TaRbTeO₆ [P4₁22, tetragonal]
functional: r2SCAN
net magnetic moment μ: 0.00 μ_B/atom

CaPbB₂O₆ [R3̄, rhombohedral]
functional: r2SCAN
net magnetic moment μ: 0.00 μ_B/atom

FeB₃ [P2₁/m, monoclinic]
functional: r2SCAN
net magnetic moment μ: 0.00 μ_B/atom

Be₃GePN₅ [C2, monoclinic]
functional: r2SCAN
net magnetic moment μ: 0.00 μ_B/atom

Au₂PtCs₂ [Cmce, orthorhombic]
functional: r2SCAN+rVV10
net magnetic moment μ: 0.00 μ_B/atom

AlBe₃AsTe₃ [P3m1, trigonal]
functional: r2SCAN+rVV10
net magnetic moment μ: 0.00 μ_B/atom

FeMnSi₂N₄ [Pc, monoclinic]
functional: r2SCAN
net magnetic moment μ: 0.12 μ_B/atom

KNa₇Ba₄Mg₄P₈O₃₂ [P1, triclinic]
functional: r2SCAN
net magnetic moment μ: 0.00 μ_B/atom